Computed values

Compound & System & Functional & Remark & Result \\
\hline
reaction Al(CH3)2Cl* → Al(CH3)2* + Cl* on Al-terminated θ-CuAl2(001) precovered with 15.7 Al per nm² & supercell area of 1.46 nm² & rev-vdW-DF2 & this method missed its lab check on clean surfaces' barriers; the surface itself rearranges & reaction barrier measured from the adsorbed reactant 0.27 eV; reverse activation energy relative to the separately adsorbed products 0.16 eV; apparent activation barrier, referenced to the gas-phase reactant -0.92 eV; coverage-induced shift of the transition-state energy from its clean-surface value, both relative to the gas phase 0.00 eV \\
the reaction C2H2* → 2 CH* on Si-terminated TaSi2(10-12) & - & RPBE//rev-vdW-DF2 & - & reaction barrier measured from the adsorbed reactant 0.89 eV; apparent activation barrier, referenced to the gas-phase reactant -1.09 eV \\
surface decomposition of SiBr$_3$I* to SiBr$_2$I* + Br* on the Si termination of TiSi$_2$(111) in the C54 phase & - & r2SCAN+rVV10//rev-vdW-DF2 & the same calculation in rev-vdW-DF2 missed its lab check & reaction barrier measured from the adsorbed reactant 0.42 eV; apparent activation barrier, referenced to the gas-phase reactant -0.09 eV \\
CHNH$_2$* dissociation into NH$_2$* and CH* on the Ni/Si-terminated NiSi(111) surface & - & optB88-vdW//rev-vdW-DF2 & the same calculation in rev-vdW-DF2 missed its lab check & reaction barrier measured from the adsorbed reactant 0.63 eV \\
the reaction CH3C(O)2CHC(CH3)O* → CH3C(O)2CHC(CH2)O* + H* on Mo(110) & - & optB88-vdW//rev-vdW-DF2 & the same calculation in rev-vdW-DF2 missed its lab check & reaction barrier measured from the adsorbed reactant 0.49 eV \\
the reaction Al(N(CH3)2)2F* → Al(N(CH3)2)2* + F* on Al-terminated Al3Ti(110) & - & r2SCAN+rVV10//rev-vdW-DF2 & the same calculation in rev-vdW-DF2 missed its lab check & reaction barrier measured from the adsorbed reactant 0.71 eV; apparent activation barrier, referenced to the gas-phase reactant -2.37 eV \\
splitting of chemisorbed CH$_2$CHNH$_2$ into adsorbed CHCHNH$_2$ and a hydrogen adatom on Si-terminated NiSi$_2$(111) & - & RPBE//rev-vdW-DF2 & - & reaction barrier measured from the adsorbed reactant 1.17 eV; apparent activation barrier, referenced to the gas-phase reactant 0.91 eV \\
Rh(CH$_2$CHCH)(CO)$_2$(ads) → Rh(CO)$_2$(ads) + CH$_2$CHCH(ads) on RhSi(011) with Si termination, MnP structure type, axes b < a < c & - & rev-vdW-DF2 & this method missed its lab check & reaction barrier measured from the adsorbed reactant 0.04 eV \\